Computed values

* tungsten in Im-3m, no. 229, step along [010] on the (100) surface, vicinal model: unreconstructed (901), single-height steps, terrace width = 14.2 Å: r2SCAN+rVV10 on rescaled PBEsol geometries (remark: this method missed its lab check; not converged with the slab's thickness or the k-mesh; the unreconstructed terrace may be unstable against steps) E_step per period along the step -120 meV, step formation energy β per unit length -38.0 meV/Å
* As vacancy near the interface of pseudomorphic Al0.25Ga0.75As on GaAs(001), 5.0 Å from interface 1 on the Al0.25Ga0.75As side, at a site with 1 Al and 3 Ga nearest neighbours: TASK (remark: one site in one model; a metastable level in HSE06; includes a wider rearrangement of the stack; the same calculation in HSE06 missed its lab check) thermodynamic charge transition level ε(+1/0) referenced to the GaAs valence band maximum 0.63 eV, thermodynamic charge transition level ε(0/-1) referenced to the GaAs valence band maximum 0.61 eV
* tetragonal (P42/nmc) phase of HfO2 with cation-site Sc on 6.25% of cation sites and anion-site H on 3.12% of anion sites, zero pressure, one Hf30Sc2O62H2 SQS: HSE06 on r2SCAN+rVV10 geometries (remark: not checked against measurements) calculated bandgap energy (counting any defect levels) 6.0 eV
* zinc blende Al0.75Sc0.25N with P on 4.17% of the anion sites, stress-free, one quasi-random Al36Sc12P2N46 cell: r2SCAN+rVV10 effective coordination number of Al 3.8, average bond length of Al 1.912 Å, effective coordination number of Sc 4.0, average bond length of Sc 2.080 Å, effective coordination number of N 3.8, average bond length of N 1.937 Å
* hexagonal boron nitride, silicon–vacancy defect pair (Si_B–V_B), at the measured lattice, charge 0, atom: N with 2 N at 1.40 to 1.46 Å and 1 Si at 1.85 Å, part of the defect: HSE06 ΔSCF on r2SCAN geometries (remark: such values missed their lab check) N 1s XPS chemical shift relative to the defect-free host 1.84 eV
* bare Ru(0001), band of the symmetric Ru-O stretch of O bonded to two Ru (one mode per cell) at the reacting site after the step RuO4 → RuO3* + O*, 1.0 nm² cell: r2SCAN+rVV10 (remark: the product may have lower forms) bond length averaged over the stretching bonds 1.870 Å, bond-parallel Cartesian force constant k∥ between the two bonded atoms 14.6 eV/Å²
* monoclinic zirconia in P21/c, no. 14, gallium–vacancy defect pair (Ga_Zr–V_O), charge -2, spin 1/2, on the O site with 3 Zr at a mean 2.09 Å, about C1 symmetry, nucleus: O with 4 Zr at 2.15 to 2.27 Å, 3.98 Å from the atom with the most spin: r2SCAN on HSE06 geometries (remark: in a test radical the isotropic part was over 25% off the all-electron value) isotropic ¹⁷O HFCC -3.81 MHz, ¹⁷O dipolar hyperfine coupling T (A∥ = a_iso + 2T) -2.66 MHz
* pristine Ge(100) in the p(2×2) buckled-dimer reconstruction after an uptake of 1.6 HF nm⁻², recoil ejection of H from the surface, 1.28 nm² slab at 0 K, H launched at 3.278 eV along the outward normal from 0.15 Å below the top atom, 1 bond to substrate Ge, single run: r2SCAN molecular dynamics maximum attractive force on the departing H atom 2.71 eV/Å, H height change z − z0 at the peak restoring force 0.53 Å, polar emission angle as the H comes clear of the surface 25 °, kinetic energy of H parallel to the surface at the moment of escape 0.04 eV, substrate kinetic energy as the hydrogen atom escapes from the surface 0.02 eV, max atomic displacement (slab atoms, at the time of H escape) 0.03 Å